First-principles data

formula; space group; system; method; remark; result
reaction MoCp(CO)2(NO)* → MoCp(CO)(NO)* + CO* on Mo(110) precovered with 9.1 NH per nm²; -; 1.75 nm² of surface per periodic cell; RPBE//rev-vdW-DF2; "the layer has a lower arrangement that the search missed; the barrier may be too high, as the path starts above the reactants' lowest state"; "activation barrier from the adsorbed reactant 1.23 eV; energy of the transition state relative to the gas-phase reactant -0.94 eV; energy of the transition state less that on the clean surface, both relative to the gas 1.98 eV"
protonolysis reaction MoO2Cl2(g) + PH3(g) → MoO2(PH2)Cl(g) + HCl(g); -; -; r2SCAN-D4//ωB97X-D3(BJ); the same calculation in ωB97M-V missed its lab check on transition metals' reaction enthalpies; reaction enthalpy at 298 K 82.4 kJ/mol
reaction Ni(EtCp)2(g) + 2/3 Si3H8(g) → NiSi2(s) + 2 cyclo[C(CHCH3)CHCHCHCH](g) + 11/3 H2(g); -; -; r2SCAN+rVV10//rev-vdW-DF2; this method missed its lab check, putting depositions too far uphill; "electronic reaction energy 0.51 eV; reaction free energy with each gas at 1 bar (200 °C) -2.16 eV; reaction free energy with each gas at 1 bar (300 °C) -2.63 eV; reaction free energy with each gas at 1 bar (400 °C) -3.10 eV"
an SnS-type monolayer of PbS; -; relaxed from a polar start; DFT-r2SCAN; "not checked against measurements; it has no polar well"; "valence band maximum relative to the vacuum above -4.633 eV; conduction band minimum relative to the vacuum above -2.518 eV"
monoclinic ZrO2; P21/c; Al on Zr's site next to a vacancy of O, charge 0, spin 1/2, on the O site with 3 Zr at a mean 2.09 Å, about C1 symmetry, nucleus: Al with 5 O at 1.84 to 2.02 Å, part of the defect, 4.39 Å from the atom with the most spin; PBEsol on HSE06 geometries; -; "quadrupole coupling eQVzz/h of ²⁷Al 8.56 MHz; net spin on the atom (in its Voronoi cell) 0.052 electrons"
Ti2AlC; P63/mmc; one F atom captured by the Ti monovacancy, F adjacent to 3 Ti, after one Al hops from its regular site into the Ti vacancy; DFT-r2SCAN; -; "vibrational energy ħω of F in the fixed host (lowest of three modes) 34 meV; vibrational energy ħω of F in the fixed host (middle of three modes) 34 meV; vibrational energy ħω of F in the fixed host (highest of three modes) 44 meV"
InF3 surface with (01-12) orientation; -; ligand transfer F* + SiCl3(CH3) → Cl* + SiFCl2(CH3), which hands Cl to a top In atom (originally bonded to 6 F), simulation cell with a 1.17 nm² cross-section parallel to the surface; rev-vdW-DF2//r2SCAN+rVV10; "r2SCAN+rVV10 missed its lab check on barriers; a more strongly bound state lies off this path"; overall barrier (largest rise from any state to a later one, desorption included) 0.31 eV
shorted metal-ferroelectric-metal structure of Pca2_1 ZrO2(111) with Ru(0001) as top and bottom electrodes; -; 6 cation planes thick, hcp Ru strained to fit the film, abrupt single-domain model, polarization counted from cubic fluorite, with 1/2 F added for each outermost cation at its top interface; TASK on r2SCAN+rVV10 geometries; "not checked against measurements; rough, as the potential in the film isn't linear; such voltages were far off in lab checks, mostly with the wrong sign"; built-in voltage (top electron barrier minus bottom, at zero displacement field) -0.05 V
low-cristobalite SiO2(101) (single-silanol coverage: 4.9 nm⁻²); -; band of the antisymmetric C-H stretch of CH3 bonded to Si (6 modes per cell) at the reacting site before the step O-SiMe3* + MgCp2 → O-Mg(C5H5)* + Si(C5H5)Me3 (earlier: SiMe3(NMe2) binds at O-H and loses NMe2 as HNMe2), cell covering 1.6 square nanometres; DFT-PBEsol; "not checked against measurements; rough, from few k-points"; infrared intensity (per cell, summed over both in-plane directions) 15 km/mol
gas-phase dissociation Hf(CF3)(NMe2)3⁻ → Hf(NMe2)3 + CF3⁻; -; -; ωB97M-V//ωB97X-D3(BJ); "not checked against measurements; the ion is at best metastable; a dipole-bound anion wouldn't show in this basis"; dissociation energy at 0 K 1.88 eV
amorphous Ga-Zn oxide (Ga:Zn = 2:1); -; "O atom (bonded to 3 Ga; 2.53 Å from the defect) at an O vacancy (charge +2; the missing O was bonded to 2 Ga and 1 Zn; nearest metals Zn at 1.9 Å, Ga at 1.9 Å, Ga at 3.0 Å, Zn at 3.3 Å and Ga at 3.5 Å)"; DFT-r2SCAN; "not checked against measurements; a learned potential made the glass; without the cell's charged background, about 0.2 eV higher per unit of positive charge; with the core hole its sign may differ"; "initial-state O 1s binding-energy shift (relative to its element's mean in the defect-free film) 0.92 eV; initial-state O 1s binding-energy shift (relative to the same atom without the defect) 0.92 eV"
a CuInP2S6-type monolayer of CuInP2Se6; -; at +2% biaxial strain, in a form with the mobile ion in the middle plane, moved towards the other metal, on the polar form's lattice; DFT-r2SCAN; not checked against measurements; energy relative to the polar form 144.09 meV per 10-atom cell
hexagonal La2O3; P-3m1; Co on La's site, charge +2, spin 3, about Cs symmetry, nucleus: La with 7 O at 2.32 to 2.77 Å, 3.38 Å from the atom with the most spin, mean of 2 alike; DFT-HSE06; "hardly checked against measurements for such a metal; a lower, rearranged state exists; the isotropic part lacks core polarization"; "principal ¹³⁹La hyperfine value (smallest in size) 3.58 MHz; principal ¹³⁹La hyperfine value (middle in size) 3.88 MHz; principal ¹³⁹La hyperfine value (largest in size) 8.49 MHz"
gaseous Ni(OH)(hfac)⁺; -; doublet, cation of: (hexafluoroacetylacetonato)(hydroxo)nickel; ωB97M-V//ωB97X-D3(BJ); "a ground state's spin is unsure; spin-contaminated"; electronic energy of the quartet relative to the doublet 0.04 eV
decomposition of chemisorbed or physisorbed CHCOH to surface-bound CCOH and H on Al/Ru-terminated RuAl(110); -; -; r2SCAN+rVV10//rev-vdW-DF2; "not checked against measurements; the slab's lower magnetic state isn't used"; reaction energy (each species adsorbed separately) 0.17 eV
borosilicate glass with four B to 15 Si (modelled as Si30B8O72); -; one NH3 molecule, at one cell's bottleneck, in a ring of 7 Si, 1 B and 8 O atoms, centred 2.19 Å from the nearest atom of the undisturbed glass, closest contact H to O 2.04 Å; r2SCAN+rVV10; "not checked against measurements; the glass is a bond-switching model; a lower path may be missing"; "barrier to permeation (highest point of the easiest path through the glass, relative to the free gas) 0.83 eV; barrier to diffusion (highest point of the easiest path through the glass, relative to the lowest site) 1.89 eV; zero-point correction to the barrier to permeation 0.14 eV"
HCOOH* → CHOH* + O* on acac-precovered Ru(0001) (2.5 acac/nm²); -; 1.59 nm² cell, acac: acetylacetonate; harmonic transition-state theory on optB88-vdW//rev-vdW-DF2; "the same calculation in rev-vdW-DF2 missed its lab check on clean surfaces' barriers; any barrier to entering the layer is left out"; log10 of the reaction probability per collision from the gas (300 °C, if the layer doesn't block it) -4.9
Ag(111) slab, initially bare, with O surface coverage of 13.9 atoms per square nanometre; -; simulation cell with a 0.86 nm² cross-section parallel to the surface; RPBE//r2SCAN+rVV10; "a rebuilt layer, which a real surface needn't reach; r2SCAN+rVV10 missed its lab check on level shifts"; "work function 5.00 eV; change in work function from the unmodified surface 0.74 eV"
w-AlN; -; interstitial Co atom (Co_i), charge state +1, 2 unpaired electrons, free-carrier scattering neglected, directionally averaged; PBEsol (partly with r2SCAN force constants) + T-matrix and Boltzmann transport; "the same calculation in r2SCAN missed its lab check on dopants that give free carriers; the defect's scattering is probably a little low; leaves out scattering by the defect's spin or reorientation"; "threshold defect concentration (lowering the lattice thermal conductivity at 300 K by 10%) 5e+18 cm⁻³; threshold defect concentration (lowering the lattice thermal conductivity at 300 K by 50%) 7.4e+19 cm⁻³"
quartz-type GeO2; -; Hf-Al pair (HfGe–AlGe), charge 0, spin 1/2, about C1 symmetry, nucleus: Al with 4 O at 1.71 to 1.81 Å, part of the defect, 1.81 Å from the atom with the most spin; PBEsol on HSE06 geometries; "HSE06, which gave the structure, may spread the hole too far; the isotropic part lacks core polarization"; "isotropic ²⁷Al hyperfine coupling a -26.2 MHz; axial ²⁷Al hyperfine coupling b (A∥ = a + 2b) 0.45 MHz"
4H-SiC; P63mc; Mg-Cl pair (MgSi–ClC), 4H, charge state 0, S = 1/2, hexagonal C and quasi-cubic Si sites, approximately C1 symmetry; PBEsol on HSE06 geometries; -; "net spin on all the C atoms 0.29 electrons; net spin on all the Cl atoms 0.02 electrons; net spin on all the Mg atoms 0.00 electrons; net spin on all the Si atoms 0.68 electrons"
amorphous mixed oxide of indium, gallium and zinc in the atomic proportions 1:4:1; -; "Zn atom (bonded to 4 O; 3.31 Å from the defect) at interstitial H (charge -1; as H on metal; nearest metals Ga at 1.6 Å, Zn at 2.7 Å, Ga at 3.1 Å, Ga at 3.2 Å and Zn at 3.3 Å)"; DFT-r2SCAN; "not checked against measurements; a learned potential made the glass; usually not the lowest form at this charge; without the cell's charged background, about 0.2 eV higher per unit of positive charge; with the core hole its sign may differ"; "initial-state Zn 1s binding-energy shift (relative to its element's mean in the defect-free film) -0.17 eV; initial-state Zn 1s binding-energy shift (relative to the same atom without the defect) -0.20 eV"
interstitial H near the interface of SiO2 on the polar faces of 4H-SiC (model 3); -; 1.4 Å into the amorphous SiO2 from interface 1, the Si face, (0001), of 4H-SiC against SiO2, bonded to 1 C at charge +1, bonded to 1 C at charge -1; DFT-HSE06; "one site in one model; its rebonding leaves an atom further out short of a bond; this method missed its lab check"; "vertical level above valence band of 4H-SiC (charge 0 to +1) 0.85 eV; relaxation energy after the vertical transition (charge 0 to +1) 0.89 eV; mass-weighted displacement ΔQ between the charge states (+1/0) 1.9 amu^½ Å"
monoclinic HfO2; P21/c; Sc on Hf's site next to interstitial Cu, charge -1, spin 1/2, about C1 symmetry, nucleus: O with 4 Hf at 2.12 to 2.30 Å, 2.9 Å from the atom with the most spin; PBEsol on HSE06 geometries; this charge is never the stable one; "isotropic ¹⁷O hyperfine coupling a -8.97 MHz; axial ¹⁷O hyperfine coupling b (A∥ = a + 2b) -6.79 MHz; quadrupole coupling eQVzz/h of ¹⁷O -0.39 MHz; net spin on the atom (in its Voronoi cell) 0.061 electrons"